{"compound": "trigonal ZnAgYF6", "space_group": "P-31c, No. 163", "method": "r2SCAN shifted to the HSE06 gap", "direct absorption onset at α = 1 μm⁻¹ [eV]": 5.42, "calculated absorption edge offset above Eg [eV]": 0.81, "direct absorption onset at α = 10 μm⁻¹ [eV]": 7.81, "direct contribution to the absorption coefficient at 589 nm [per μm]": 0.00, "ideal solar cell efficiency η (thickness L = 0.5 μm, direct absorption) [%]": 0.0}
{"compound": "monoclinic V2CrLiO7", "space_group": "C2, No. 5", "method": "r2SCAN+U shifted to the HSE06 gap", "direct absorption onset at α = 1 μm⁻¹ [eV]": 3.40, "calculated absorption edge offset above Eg [eV]": 0.23, "direct absorption onset at α = 10 μm⁻¹ [eV]": 3.82, "direct contribution to the absorption coefficient at 589 nm [per μm]": 0.00, "ideal solar cell efficiency η (thickness L = 0.5 μm, direct absorption) [%]": 1.8}
{"compound": "monoclinic RbLuS2O8", "space_group": "P2/c, No. 13", "method": "r2SCAN shifted to the HSE06 gap", "direct absorption onset at α = 1 μm⁻¹ [eV]": 8.36, "calculated absorption edge offset above Eg [eV]": 0.39, "direct absorption onset at α = 10 μm⁻¹ [eV]": 8.44, "direct contribution to the absorption coefficient at 589 nm [per μm]": 0.00, "ideal solar cell efficiency η (thickness L = 0.5 μm, direct absorption) [%]": 0.0}
{"compound": "monoclinic YKRb2Br6", "space_group": "P2_1/c, No. 14", "method": "r2SCAN+rVV10 shifted to the HSE06 gap", "direct absorption onset at α = 1 μm⁻¹ [eV]": 5.89, "calculated absorption edge offset above Eg [eV]": 0.05, "direct absorption onset at α = 10 μm⁻¹ [eV]": 5.98, "direct contribution to the absorption coefficient at 589 nm [per μm]": 0.00, "ideal solar cell efficiency η (thickness L = 0.5 μm, direct absorption) [%]": 0.0}
{"compound": "rhombohedral GeNb2O6", "space_group": "R3, No. 146", "method": "r2SCAN shifted to the HSE06 gap", "direct absorption onset at α = 1 μm⁻¹ [eV]": 3.10, "calculated absorption edge offset above Eg [eV]": 0.05, "direct absorption onset at α = 10 μm⁻¹ [eV]": 4.29, "direct contribution to the absorption coefficient at 589 nm [per μm]": 0.00, "ideal solar cell efficiency η (thickness L = 0.5 μm, direct absorption) [%]": 2.0}
{"compound": "monoclinic sulphur (S)", "space_group": "Cc, No. 9", "method": "r2SCAN+rVV10 shifted to the HSE06 gap", "direct absorption onset at α = 1 μm⁻¹ [eV]": 3.26, "calculated absorption edge offset above Eg [eV]": 0.35, "direct absorption onset at α = 10 μm⁻¹ [eV]": 3.37, "direct contribution to the absorption coefficient at 589 nm [per μm]": 0.00, "ideal solar cell efficiency η (thickness L = 0.5 μm, direct absorption) [%]": 2.2}
{"compound": "monoclinic C22H14Br2F4N6O2Zn", "space_group": "C2, No. 5", "method": "r2SCAN+rVV10 shifted to the HSE06 gap", "direct absorption onset at α = 1 μm⁻¹ [eV]": 3.35, "calculated absorption edge offset above Eg [eV]": 0.03, "direct absorption onset at α = 10 μm⁻¹ [eV]": 3.51, "direct contribution to the absorption coefficient at 589 nm [per μm]": 0.00, "ideal solar cell efficiency η (thickness L = 0.5 μm, direct absorption) [%]": 1.9}
{"compound": "Cs2HgB9Se9", "space_group": "P-1", "method": "r2SCAN shifted to the HSE06 gap", "direct absorption onset at α = 1 μm⁻¹ [eV]": 3.15, "calculated absorption edge offset above Eg [eV]": 0.29, "direct absorption onset at α = 10 μm⁻¹ [eV]": 3.43, "direct contribution to the absorption coefficient at 589 nm [per μm]": 0.00, "ideal solar cell efficiency η (thickness L = 0.5 μm, direct absorption) [%]": 3.1}